Task: estimate the HSE06 result for C on O's site next to a vacancy of O in alpha-quartz GeO2 (P3121) (in the lowest form on its migration path) (remark: a rival form or path lies close; not checked against measurements).
Answer: relaxation volume (charge state -2, electron reservoir at the VBM) -13.0 Å3 and charge-state -2 relaxation volume, Fermi level pinned to the conduction band edge -31.0 Å3

Q: What does r2SCAN give for a Pt_Nb center in columbium carbide (#225) (chemical potentials bounded by the elemental phases or spontaneous vacancy formation, competing compounds not considered) (remark: not checked against measurements)?
A: The defect formation energy of dissolved Pt, Nb-rich chemical potentials, bulk Pt reference is 3.72 eV and the defect formation energy of dissolved Pt, C-rich chemical potentials, bulk Pt reference is 3.65 eV.

Task: estimate the RPBE//rev-vdW-DF2 result for Al[CH3C(NCH3)2]Cl2 adsorbed at the Al-terminated (100) facet of NiAl (Me-amd: N,N'-dimethylacetamidinate) (remark: the same calculation in rev-vdW-DF2 missed its lab check on binding energies).
Answer: harmonic-oscillator adsorption free energy at 10 Pa, 200 °C 0.20 eV, harmonic-oscillator adsorption free energy at 10 Pa, 300 °C 0.56 eV and harmonic-oscillator adsorption free energy at 10 Pa, 400 °C 0.92 eV

Q: What does r2SCAN with a full core hole give for an O atom (neighbours Zn at 1.91 Å (which has 4 O), Zn at 1.92 Å (4 O), In at 2.07 Å (5 O)) in amorphous mixed oxide of indium, gallium and zinc in the atomic proportions 3:1:2 (no defects, quench #5, broadening = 1 eV, energy calibrated to expt. ZnO peak) (remark: not checked against measurements; a learned potential made the glass)?
A: The oxygen K-shell absorption cross-section σ at the spectrum's only peak is 1.10 Mb.

Task: estimate the PBE0-D3(BJ)/SMD//B3LYP-D4 result for the aqueous Si–Ge oxidation reaction between H2O2 and the SiH2(GeH3)–GeH3 molecular cluster model of SiGe (microsolvated by 4 additional H2O, etchant at 1 M, multistep oxidative route, not the lowest identified) (remark: this method missed its lab check; ωB97M-V's barriers for Ge and SiGe are far above those from measured etch rates).
Answer: ΔG‡(25 °C, largest rise from reactants or any earlier minimum) 117.8 kJ mol⁻¹

Task: estimate the ωB97X-D3(BJ) result for the entrance-channel complex for gas-phase formation of GeH3SiCl3 from SiHCl3 and GeH2 by insertion (calculated as a singlet).
Answer: length of the Si–H bond that is cleaved in the reaction 1.46 Å, MBO(Si–H) for the bond broken during the reaction 0.94, Si-Ge bond distance (bond that forms during the reaction) 3.58 Å, bond order (Mayer) of the Si–Ge bond formed on going from reactants to products 0.06, Ge-H bond distance (bond that forms during the reaction) 3.42 Å and bond order (Mayer) of the Ge–H bond formed on going from reactants to products 0.00

Q: What does HSE06 give for an Os_Zr center in baddeleyite (zirconium(IV) oxide) (charge -1, spin 1/2, about C1 symmetry, nucleus: O with 3 Zr at 2.14 to 2.29 Å and 1 Os at 2.21 Å, 2.21 Å from the atom with the most spin)?
A: The smallest-magnitude principal value of the ¹⁷O hyperfine tensor is -0.88 MHz, the ¹⁷O HFC principal value Aii (second largest in magnitude) is -2.11 MHz, the ¹⁷O principal hyperfine coupling constant (largest in magnitude) is -8.28 MHz and the core contribution to the ¹⁷O Fermi contact term is 0.53 MHz.

Q: What does PBE0-D3(BJ)/SMD//B3LYP-D4 give for the aqueous oxidation of the Ge-Ge bond of Ge(OH)F2-GeH3 (a cluster model of germanium) by peracetic acid (3 further explicit waters, etchant at 1 mol/L, multistep oxidation) (remark: this method missed its lab check; B3LYP-D4 and ωB97M-V disagree, so the saddle may be misplaced; ωB97M-V's barriers for Ge and SiGe are far above those from measured etch rates)?
A: The ΔG‡(25 °C, largest rise from reactants or any earlier minimum) is 86.1 kJ mol⁻¹ and the log10 of the Eyring rate constant per bond (s⁻¹) at 25 °C and 1 M etchant is -2.3.

Q: What does RPBE//r2SCAN+rVV10 give for the removal of one surface atom as H2O(g) on initially clean anatase TiO2(001) after adsorption of 10.9 HF/nm² (lateral cell area of 1.28 nm²) (remark: not checked against measurements; a rebuilt layer, which a real surface needn't reach; an upper bound; the starting surface has a lower form)?
A: The energy of removal at the most favourable site found, using surface ligands where any are needed is 0.33 eV.

Task: estimate the r2SCAN result for an In atom (bonded to 5 O and 1 H; to 6 O without the defect; 2.01 Å from the defect) at an O vacancy holding one H (charge -1; as H on metal; the missing O was bonded to 4 In; nearest metals In at 2.0 Å, In at 2.3 Å, In at 2.3 Å, In at 2.3 Å and In at 3.6 Å) in amorphous In-Ga oxide (In:Ga = 3:1) (remark: such values missed their lab check, which had only other elements; a learned potential made the glass; it may ionize in a larger cell; metals trap two of the electrons, and in HSE06 such forms are almost never as stable as charge +1).
Answer: nuclear quadrupole interaction constant C_Q(¹¹⁵In) -126 MHz and quadrupolar asymmetry parameter ηQ 0.83

Q: What does optB86b-vdW on r2SCAN geometries give for W migration by the vacancy mechanism in RuAl (Pm-3m) (starting from W on Ru's site and a vacancy of Ru, whose lowest pair has W moved to Al's site) (remark: not checked against measurements; an upper bound; activation energies built on it missed their lab check)?
A: The activation energy for migration in three dimensions is 2.61 eV and the maximum saddle-point energy of the dopant-moving jumps, with the lowest dopant–vacancy pair as zero is 2.28 eV.

Task: estimate the RPBE//rev-vdW-DF2 result for the reaction Rh(CH2CHCHCH2)(Cp)* → Rh(Cp)* + CH2CHCHCH2* on Rh(111) precovered with 10.2 O per nm² (1.57 nm² cell) (remark: DFT didn't follow the whole path; the clean surface's value is doubtful; it binds differently on the clean surface; the top lies below the separated reactants or products).
Answer: change in transition-state energy from the clean surface, with both energies relative to the gas 0.95 eV

Task: estimate the ωB97X-D3(BJ) result for the reactant complex of the gas-phase abstraction Rh(EtCp)(cod) + CH3 → Rh(cyclo[C(CHCH3)CHCHCHCH])(cod) + CH4 (doublet; cod: 1,5-cyclooctadiene).
Answer: entropy minus the summed entropies of the isolated reactants, all at 1 bar and 298 K -98.7 J/(mol K), Hirshfeld charge of the first reactant fragment -0.02 e and net unpaired spin population on the atoms from the first reactant 0.03

Task: estimate the DD-r2SCAN result for the C_Si-Sb_Si complex in diamond cubic elemental silicon (N↑ − N↓ equivalent to 1 μB at q = 0 and 0 μB at q = -1) (remark: such values missed their lab check).
Answer: structural relaxation energy of the q = 0 state from the atomic positions of the q = -1 state 0.19 eV, electron–phonon coupling strength (Huang–Rhys factor) in charge state 0, from the geometry of charge state -1 7.2, effective mode energy in charge state 0, one-dimensional 0/-1 configuration coordinate 26 meV, structural relaxation energy of the q = -1 state from the atomic positions of the q = 0 state 0.16 eV, electron–phonon coupling strength (Huang–Rhys factor) in charge state -1, from the geometry of charge state 0 5.7 and effective mode energy in charge state -1, one-dimensional 0/-1 configuration coordinate 27 meV

Q: What does PBEsol give for P diffusion along the (11-23)[1-100] symmetric tilt grain boundary in hcp Ru (remark: the same calculation in r2SCAN missed its lab check)?
A: The activation energy for migration of the P–vacancy pair on Ru sites along [1-100] is 1.51 eV, the activation energy for migration of the P–vacancy pair on Ru sites along [11-2-2] is 1.71 eV, the energy barrier for P interstitial or interstitialcy migration along [1-100] is 0.98 eV and the energy barrier for P interstitial or interstitialcy migration along [11-2-2] is 1.96 eV.

Task: estimate the r2SCAN result for a Ga atom (bonded to 4 O; 3.72 Å from the defect) at an O vacancy holding two H (charge 0; as two H on metals; the missing O was bonded to 2 In and 1 Ga; nearest metals Ga at 1.7 Å, In at 2.2 Å, In at 2.2 Å, In at 3.6 Å and Ga at 3.7 Å) in a-In-Ga-O (cation ratio In:Ga = 1:1) (remark: not checked against measurements; a learned potential made the glass; with the core hole its sign may differ).
Answer: initial-state Ga 1s binding energy relative to the average for gallium in the defect-free film -0.07 eV and initial-state Ga 1s core-level binding energy shift relative to the same atom in the defect-free structure 0.01 eV